β-Si3N4(0001) with surface densities of 6.0 nm⁻² for NH2 and 6.0 nm⁻² for NH, band of the antisymmetric C-H stretch of CH2 bonded to C and N (mixed with the C-H stretch of CH3 bonded to N; one mode per cell) at the reacting site before the step N-Hf(NH2)(NEtMe)2* + NH3 → N-Hf(NH2)2(NEtMe)* + HNEtMe (earlier: Hf(NEtMe)4 binds at N-H and loses NEtMe as HNEtMe, then NH3 replaces the grafted group's NEtMe with NH2, releasing HNEtMe), 1.5 nm² cell; rev-vdW-DF2 (remark: such values missed their lab check in r2SCAN+rVV10); harmonic vibrational frequency: 2814 cm^-1
α-cristobalite SiO2(101) with 4.9 single silanols per nm², band of the O-H stretch of weakly hydrogen-bonded OH bonded to Si (the lower in wavenumber of 2 such; 2 modes per cell) at the reacting site after the step O-SiMe3* + AlCl3 → O-AlCl2* + SiMe3Cl (earlier: SiMe3(NMe2) binds at O-H and loses NMe2 as HNMe2), 1.6 nm² cell; rev-vdW-DF2 (remark: such values missed their lab check in r2SCAN+rVV10; the product may have lower forms); harmonic band position averaged over modes with intensities as weights: 3531 cm^-1
amorphous InGaZnO4 with 6.9 OH/nm², band of the O-H stretch of OH bonded to Ga and In (mixed with the O-H stretch of OH bonded to two Zn; one mode per cell) at the reacting site after the step O-H* + O-SiH3* → (O)2SiH2* + H2 (earlier: SiH3(NiPr2) binds at O-H and loses NiPr2 as HNiPr2), 1.2 nm² cell; r²SCAN+rVV10 (remark: such values missed their lab check in r2SCAN+rVV10; one small patch, and a learned potential made the glass; the product may have lower forms); harmonic vibrational frequency: 3768 cm^-1; anharmonic wavenumber estimated from a Morse potential: 3581 cm^-1; harmonic wavenumber with deuterium substituted for hydrogen: 2743 cm^-1
hydroxylated (0001) surface of α-Al2O3 at a bridging OH coverage of 15.3 nm⁻², band of the Mo-O stretch of OH bonded to Mo (one mode per cell) at the reacting site after the step O-MoCl4* + H2O → O-MoCl3(OH)* + HCl (earlier: MoCl5 binds at O-H and loses Cl as HCl), 1.4 nm² cell; DFT-PBEsol (remark: such values missed their lab check in r2SCAN+rVV10; the product may have lower forms; less sure, as it couples to atoms that were held); harmonic vibrational frequency: 629 cm^-1